First-principles data

1. reaction IrCp(CO)2(g) + 1/4 CH3OH(g) → Ir(s) + CpH(g) + 9/4 CO(g): RPBE//rev-vdW-DF2 (remark: this method missed its lab check, putting depositions too far uphill) E_elec(products) − E_elec(reactants) 1.60 eV, ΔG_rxn (200 °C, each gas at 1 bar) 0.06 eV, ΔG_rxn (300 °C, each gas at 1 bar) -0.22 eV, ΔG_rxn (400 °C, each gas at 1 bar) -0.50 eV
2. reaction 13/6 MoSi2(s) + Mo((CH3)3CN)2(N(CH3)2)2(g) → Si3N4(s) + 19/6 MoC(s) + 4/3 SiC(s) + 15/2 CH4(g): RPBE//rev-vdW-DF2 (remark: this method missed its lab check, putting depositions too far uphill) E_elec(products) − E_elec(reactants) -8.23 eV, ΔG_rxn (200 °C, each gas at 1 bar) -12.43 eV, ΔG_rxn (300 °C, each gas at 1 bar) -13.14 eV, ΔG_rxn (400 °C, each gas at 1 bar) -13.85 eV
3. reaction Ru(dmbd)(CO)3(g) + 10 N2O(g) → Ru(s) + 4 CO2(g) + 5 CO(g) + 5 H2(g) + 10 N2(g), dmbd: 2,3-dimethylbutadiene: optB88-vdW//rev-vdW-DF2 (remark: this method missed its lab check, putting depositions too far uphill) E_elec(products) − E_elec(reactants) -17.69 eV, ΔG_rxn (200 °C, each gas at 1 bar) -28.04 eV, ΔG_rxn (300 °C, each gas at 1 bar) -29.85 eV, ΔG_rxn (400 °C, each gas at 1 bar) -31.68 eV
4. deposition reaction Ti(C6H6)2 + Si2H6 → TiSi2 + 2 C6H6 + 3 H2 (solid TiSi2, all other species gaseous): rev-vdW-DF2 (remark: this method missed its lab check, putting depositions too far uphill) E_elec(products) − E_elec(reactants) -2.07 eV, ΔG_rxn (200 °C, each gas at 1 bar) -3.70 eV, ΔG_rxn (300 °C, each gas at 1 bar) -4.02 eV, ΔG_rxn (400 °C, each gas at 1 bar) -4.34 eV
5. reaction NbI5(g) + Si2Cl6(g) + 11/2 H2(g) → NbSi2(s) + 6 HCl(g) + 5 HI(g): optB88-vdW//rev-vdW-DF2 (remark: this method missed its lab check, putting depositions too far uphill) E_elec(products) − E_elec(reactants) 6.91 eV, ΔG_rxn (200 °C, each gas at 1 bar) 4.21 eV, ΔG_rxn (300 °C, each gas at 1 bar) 3.69 eV, ΔG_rxn (400 °C, each gas at 1 bar) 3.17 eV
6. reaction 1/2 [Cu(iPr-amd)]2(g) + 3/2 [AlCl3]2(g) + 11/2 H2(g) → CuAl2(s) + AlH2(iPr-amd)(g) + 9 HCl(g), iPr-amd: N,N'-diisopropylacetamidinate: r²SCAN+rVV10//rev-vdW-DF2 (remark: this method missed its lab check, putting depositions too far uphill) E_elec(products) − E_elec(reactants) 9.80 eV, ΔG_rxn (200 °C, each gas at 1 bar) 7.64 eV, ΔG_rxn (300 °C, each gas at 1 bar) 7.20 eV, ΔG_rxn (400 °C, each gas at 1 bar) 6.77 eV
7. reaction IrSi(s) + SiHCl3(g) → 1/4 Ir4Si5(s) + 3/4 SiCl4(g) + 1/2 H2(g): optB88-vdW//rev-vdW-DF2 (remark: not checked against measurements) E_elec(products) − E_elec(reactants) -0.10 eV, ΔG_rxn (200 °C, each gas at 1 bar) -0.14 eV, ΔG_rxn (300 °C, each gas at 1 bar) -0.15 eV, ΔG_rxn (400 °C, each gas at 1 bar) -0.16 eV
8. reaction Ir(C2H4)2Cp(g) + Al(CH3)3(g) → IrAl(s) + CpH(g) + 2 C2H4(g) + 2/3 C2H2(g) + 5/3 CH4(g): RPBE//rev-vdW-DF2 (remark: this method missed its lab check, putting depositions too far uphill) E_elec(products) − E_elec(reactants) -1.26 eV, ΔG_rxn (200 °C, each gas at 1 bar) -3.42 eV, ΔG_rxn (300 °C, each gas at 1 bar) -3.84 eV, ΔG_rxn (400 °C, each gas at 1 bar) -4.25 eV
9. reaction 1/3 [CuCl]3(g) → Cu(s) + 1/2 Cl2(g): RPBE//rev-vdW-DF2 (remark: this method missed its lab check, putting depositions too far uphill) E_elec(products) − E_elec(reactants) 0.90 eV, ΔG_rxn (200 °C, each gas at 1 bar) 0.86 eV, ΔG_rxn (300 °C, each gas at 1 bar) 0.85 eV, ΔG_rxn (400 °C, each gas at 1 bar) 0.85 eV
10. the reaction 5/2 [Al(N(CH3)2)3]2(g) + [NiCl2]2(g) → Ni2Al3(s) + 2 Al(N(CH3)2)Cl2(g) + 13/2 HN(CH3)2(g) + 13/2 CH3NCH2(g): rev-vdW-DF2 (remark: this method missed its lab check, putting depositions too far uphill) E_elec(products) − E_elec(reactants) 6.38 eV, ΔG_rxn (200 °C, each gas at 1 bar) -3.52 eV, ΔG_rxn (300 °C, each gas at 1 bar) -5.42 eV, ΔG_rxn (400 °C, each gas at 1 bar) -7.30 eV
11. reaction MoO2(acac)2(g) + 9 H2(g) → Mo(s) + 5 C2H4(g) + 6 H2O(g), acac: acetylacetonate: rev-vdW-DF2 (remark: this method missed its lab check, putting depositions too far uphill) E_elec(products) − E_elec(reactants) 1.50 eV, ΔG_rxn (200 °C, each gas at 1 bar) 0.76 eV, ΔG_rxn (300 °C, each gas at 1 bar) 0.37 eV, ΔG_rxn (400 °C, each gas at 1 bar) 0.01 eV
12. reaction 31 NiCp(NO)(g) + 6 Si2Cl6(g) + 67/2 H2(g) → Ni31Si12(s) + 31 CpH(g) + 31 NO(g) + 36 HCl(g): r²SCAN+rVV10//rev-vdW-DF2 (remark: this method missed its lab check, putting depositions too far uphill) E_elec(products) − E_elec(reactants) 32.81 eV, ΔG_rxn (200 °C, each gas at 1 bar) 9.97 eV, ΔG_rxn (300 °C, each gas at 1 bar) 5.14 eV, ΔG_rxn (400 °C, each gas at 1 bar) 0.44 eV
13. reaction Mo(s) + MoO2Br2(g) → MoBr2(s) + MoO2(s): rev-vdW-DF2 (remark: this method missed its lab check, putting depositions too far uphill) E_elec(products) − E_elec(reactants) -2.51 eV, ΔG_rxn (200 °C, each gas at 1 bar) -1.32 eV, ΔG_rxn (300 °C, each gas at 1 bar) -1.08 eV, ΔG_rxn (400 °C, each gas at 1 bar) -0.85 eV
14. the reaction WBr5(g) + 9/2 SiH3CH3(g) → WSi2(s) + 5/2 SiBr2(g) + 27/4 H2(g) + 9/2 CH3(g): RPBE//rev-vdW-DF2 (remark: this method missed its lab check, putting depositions too far uphill) E_elec(products) − E_elec(reactants) 8.72 eV, ΔG_rxn (200 °C, each gas at 1 bar) 2.81 eV, ΔG_rxn (300 °C, each gas at 1 bar) 1.75 eV, ΔG_rxn (400 °C, each gas at 1 bar) 0.69 eV
15. reaction Co(acac)3(g) + AlH3(N(CH3)3)(g) → CoAl(s) + 11/2 C2H4(g) + HCN(g) + 6 CO(g) + 5 H2(g), acac: acetylacetonate: RPBE//rev-vdW-DF2 (remark: this method missed its lab check, putting depositions too far uphill) E_elec(products) − E_elec(reactants) 9.22 eV, ΔG_rxn (200 °C, each gas at 1 bar) -3.63 eV, ΔG_rxn (300 °C, each gas at 1 bar) -5.94 eV, ΔG_rxn (400 °C, each gas at 1 bar) -8.25 eV
16. reaction RhCp(CO)2(g) + 2 Al(CH3)3(g) → RhAl(s) + AlCp(g) + 2/3 CH2CHCCH(g) + 2 CO(g) + H2(g) + 10/3 CH4(g): RPBE//rev-vdW-DF2 (remark: this method missed its lab check, putting depositions too far uphill) E_elec(products) − E_elec(reactants) 0.48 eV, ΔG_rxn (200 °C, each gas at 1 bar) -2.36 eV, ΔG_rxn (300 °C, each gas at 1 bar) -2.90 eV, ΔG_rxn (400 °C, each gas at 1 bar) -3.42 eV
17. reaction Ru(EtCp)2(g) + 1/2 [Al(N(CH3)2)3]2(g) → RuAl(s) + 47/20 cyclo[C(CHCH3)CHCHCHCH](g) + 11/20 CH3NCH2(g) + 49/20 HCN(g) + 6 H2(g): r²SCAN+rVV10//rev-vdW-DF2 (remark: this method missed its lab check, putting depositions too far uphill) E_elec(products) − E_elec(reactants) 10.75 eV, ΔG_rxn (200 °C, each gas at 1 bar) 2.19 eV, ΔG_rxn (300 °C, each gas at 1 bar) 0.74 eV, ΔG_rxn (400 °C, each gas at 1 bar) -0.72 eV
18. reaction Rh(C2H4)2Cp(g) + 18 HCOOH(g) → Rh(s) + 27 CO(g) + 31/2 H2(g) + 9 H2O(g): r²SCAN+rVV10//rev-vdW-DF2 (remark: this method missed its lab check, putting depositions too far uphill) E_elec(products) − E_elec(reactants) 30.83 eV, ΔG_rxn (200 °C, each gas at 1 bar) 4.37 eV, ΔG_rxn (300 °C, each gas at 1 bar) -0.18 eV, ΔG_rxn (400 °C, each gas at 1 bar) -4.75 eV
19. reaction 2 Ru(acac)3(g) + 21/2 [AlH(CH3)2]2(g) → Ru2Al3(s) + 4 AlH2(acac)(g) + 14 Al(CH3)3(g) + 2 Hacac(g) + 11/2 H2(g), Hacac: acetylacetone (enol), acac: acetylacetonate: rev-vdW-DF2 (remark: this method missed its lab check, putting depositions too far uphill) E_elec(products) − E_elec(reactants) -3.19 eV, ΔG_rxn (200 °C, each gas at 1 bar) -13.64 eV, ΔG_rxn (300 °C, each gas at 1 bar) -15.64 eV, ΔG_rxn (400 °C, each gas at 1 bar) -17.63 eV
20. reaction 8 AlH3(N(CH3)3)(g) + TaBr5(g) → Al3Ta(s) + 5 AlH2Br(g) + 8 N(CH3)3(g) + 7 H2(g): r²SCAN+rVV10//rev-vdW-DF2 (remark: this method missed its lab check, putting depositions too far uphill) E_elec(products) − E_elec(reactants) 2.44 eV, ΔG_rxn (200 °C, each gas at 1 bar) -5.26 eV, ΔG_rxn (300 °C, each gas at 1 bar) -6.72 eV, ΔG_rxn (400 °C, each gas at 1 bar) -8.17 eV
21. reaction 2 Ni(PF3)4(g) + 1/2 Si2Cl6(g) + 3/2 H2(g) → Ni2Si(s) + 8 PF3(g) + 3 HCl(g): optB88-vdW//rev-vdW-DF2 (remark: this method missed its lab check, putting depositions too far uphill) E_elec(products) − E_elec(reactants) 4.66 eV, ΔG_rxn (200 °C, each gas at 1 bar) -1.11 eV, ΔG_rxn (300 °C, each gas at 1 bar) -2.19 eV, ΔG_rxn (400 °C, each gas at 1 bar) -3.26 eV
22. reaction Ti(N(CH3)2)2Cl2(g) + 11/3 Al(C2H5)3(g) → Al3Ti(s) + 2/3 AlCl3(g) + 2 CH3NCH2(g) + 11 C2H4(g) + 13/2 H2(g): rev-vdW-DF2 (remark: this method missed its lab check, putting depositions too far uphill) E_elec(products) − E_elec(reactants) 12.30 eV, ΔG_rxn (200 °C, each gas at 1 bar) 0.93 eV, ΔG_rxn (300 °C, each gas at 1 bar) -1.04 eV, ΔG_rxn (400 °C, each gas at 1 bar) -3.00 eV
23. reaction 3/2 [RhCl(CO)2]2(g) + 11/4 Si2H6(g) → Rh3Si4(s) + 3/2 SiCl2(g) + 6 CO(g) + 33/4 H2(g): rev-vdW-DF2 (remark: this method missed its lab check, putting depositions too far uphill) E_elec(products) − E_elec(reactants) -1.46 eV, ΔG_rxn (200 °C, each gas at 1 bar) -8.81 eV, ΔG_rxn (300 °C, each gas at 1 bar) -10.18 eV, ΔG_rxn (400 °C, each gas at 1 bar) -11.55 eV
24. reaction 2 RhAl(s) + RhF6(g) → 2 AlF3(s) + 3 Rh(s): optB88-vdW//rev-vdW-DF2 (remark: this method missed its lab check, putting depositions too far uphill) E_elec(products) − E_elec(reactants) -16.87 eV, ΔG_rxn (200 °C, each gas at 1 bar) -15.68 eV, ΔG_rxn (300 °C, each gas at 1 bar) -15.45 eV, ΔG_rxn (400 °C, each gas at 1 bar) -15.22 eV